Calculated properties

## ScPt2In in P4/mmm
DFT (PBEsol) results
theoretical band-gap energy: 0.00 eV

## LaLuNi2Sn in Cmmm
PET-OMat-S (machine-learned potential) results
S-wave velocity of the polycrystalline material: 1.869 km/s
θD from the mean sound velocity: 227.6 K

## Ag9ZnIn2 in P4/mmm
r2SCAN meta-GGA results
DOS within ~0.4 eV of EF: 0.289 states/eV per atom

## SrIrZn2 (10-10) surface in P63/mmc, No. 194, d_slab = 7.4 Å
r2SCAN meta-GGA results
surface energy γ: 1.07 J/m^2

## Nb3Au2 in I4/mmm, No. 139, Sn substitutional on Au (Sn_Au), 1 out of 10
optB88-vdW results
remark: doubtful: it includes the strain energy of another functional's geometry
ΔE_sub: 0.85 eV

## chalcopyrite CuBSe2 in I-42d
HSE06 hybrid DFT results
cell volume per atom: 17.0 Å3/atom

## Ni2H in P-3m1, No. 164
r2SCAN meta-GGA results
ΔEf: 0.04 eV per atom
observed: NiH0.5 (alloy): formation enthalpy = -2.2 kJ/mol (298 K, calorimetry)

## Mg5Pd in P31m, neutral Mg-on-Pd antisite, 72-atom cell, Mg-rich
r2SCAN meta-GGA results
E_form: 0.04 eV

## Hf4NO (001) surface in P21/c, No. 14, d_slab = 14.0 Å
DFT (PBEsol) results
surface energy γ: 2.73 J/m^2

## SnPtS3Se in C2/m, No. 12
evGW0@r²SCAN results
theoretical largest eigenvalue gap in the neighborhood of the Fermi level: 1.669 eV
theoretical energy gap between occupied and unoccupied states: 1.669 eV

## Pt3Te2 (0001) surface in R32, No. 155, d_slab = 10.6 Å
DFT (PBEsol) results
E_vac − EF: 5.15 eV

## CoSeBr in Pmmn, sheet, 2 layers
r2SCAN meta-GGA results
total magnetic moment per atom: 0.03 μB per atom

## NbB in I41/amd
GAM results
DOS within ~0.4 eV of EF: 0.266 states/eV per atom

## InAl4As3Sb2 in Cm, No. 8
SCAN results
directional harmonic mean hole mass ⟨1/mh*⟩⁻¹: 0.195 m_0

## Cs2SiH2F4 (010) surface in C2/m, No. 12, d_slab = 8.8 Å
r2SCAN meta-GGA results
CBM depth below vacuum: 1.32 eV

## Al4PAsSb2 (11-20) surface in P3m1, No. 156, d_slab = 6.2 Å
HISS results
theoretical band-gap energy: 1.47 eV

## Heusler Co2FeSi, Pt substitutional on Si (Pt_Si), 1 out of 8
r2SCAN meta-GGA results
unit cell dimension a: 5.610 angstrom
average nearest-neighbor distance at the 8-coordinate dopant site: 2.539 angstrom
atomic volume change ΔΩ/Ω0: 0.667 %

## BeCdSe2 (010) surface in Pmc21, No. 26, d_slab = 7.0 Å
r2SCAN meta-GGA results
ionization energy: 5.77 eV

## stannite CZGeS in I-42m, No. 121, Nb substitutional on Zn (Nb_Zn), 1 out of 5
DFT (PBEsol) results
theoretical largest eigenvalue gap in the neighborhood of the Fermi level: 0.356 eV
theoretical energy gap between occupied and unoccupied states: 0.000 eV
observed: undoped Cu2ZnGeS4 (stannite, I-42m): band gap = 2.25 eV (300 K, direct)

## TaPt2Se3Te3 in Cm, No. 8
r2SCAN meta-GGA results
cell volume per atom: 26.6 Å3/atom

## Nb2RhCo2 (100) surface in P4/mbm, No. 127, d_slab = 6.7 Å
HSEsol results
remark: doubtful: it includes the strain energy of another functional's geometry
surface energy γ: 3.16 J/m^2

## NaAg3ZrSeS3 in R3m, No. 160
r2SCAN meta-GGA results
cell volume per atom: 25.9 Å3/atom

## Sr2SnO4 in P42/ncm, Ge substituting for O (site 1 of 3), 1 in 16
r²SCAN+rVV10 results
remark: doubtful: the moment doesn't fit the electron count, so bands are partly filled on this k-mesh
net spin magnetization integrated over the cell: 1.125 Bohr magnetons
maximum local spin moment: 0.426 Bohr magnetons

## Pb2HfSnO6 in R3, No. 146, neutral Pb vacancy defect (Vac_Pb) (site 1 of 2), 30-atom supercell, referenced to the pure elements
HSE06 hybrid DFT results
E_form: 4.37 eV